Simulation summary

Compound, System, Theory, Remark, Result
interstitial O in amorphous In-Ga-Zn oxide (In:Ga:Zn = 1:4:1), "at a site where it rests at charge 0 as a peroxide ion, with O bonded to Ga at 1.92 Å, Ga at 1.95 Å, and O bonded to Ga at 2.03 Å, Zn at 2.06 Å, Fermi level at the conduction band minimum, against ½O2", hybrid DFT (HSE06), "a learned potential made the glass; not checked against measurements, and a related check on crystals missed; one site in one model; includes a lasting rearrangement of the glass", ΔE_f (charge -2) -1.64 eV
H interstitial near the Al2O3/4H-SiC(0001) interface, "2.5 Å into the 4H-SiC from interface 2, the C face, (000-1), of 4H-SiC against Al2O3, bonded to 1 C + 1 Si at charge +1, bonded to 1 C at charge -1, Fermi level at the VBM of 4H-SiC, against H2 molecules", hybrid DFT (HSE06), one site in one model; not checked against measurements, "ΔE_f, charge state +1 0.30 eV; ΔE_f, charge state 0 2.29 eV; ΔE_f, charge state -1 4.10 eV"